- GaAlS2Se [Cm]: HSE06 theoretical energy gap 2.9 eV
- Sb3AsS2Se4 [Cm]: r2SCAN+D3(BJ) theoretical energy gap 0.5 eV
- NbMo2 [Cmcm]: HISS+SOC theoretical energy gap 0.0 eV
- CaGeF6 [Fm-3m]: LDA theoretical energy gap 6.2 eV
- 1T-HfSe2 [P-3m1], at 1 GPa: r2SCAN+rVV10 theoretical energy gap 0.7 eV; vs observed: HfSe2 (CdI2 type, P-3m1) at ambient pressure: band gap 1.13 eV (indirect, optical absorption)
- Cd3Zn3SeTe5 [P3m1], at p = 1.5 GPa: HSE06 theoretical energy gap 1.2 eV
- ordered W1.5Mo1.5Sn0.5Ge0.5 [R3]: HSE06 theoretical energy gap 0.0 eV
- BaCa2FeO5 [Immm]: PBEsol theoretical energy gap 0.0 eV